Q: What does LDA give for Pb₄CdTeSe₄ [I4/m, tetragonal] (remark: doubtful: the cell and its end members may not have kept one structure)?
A: The Pb₄CdTe₅–Pb₄CdSe₅ mixing energy (I4/m endmembers as reference) is 10.77 meV/atom.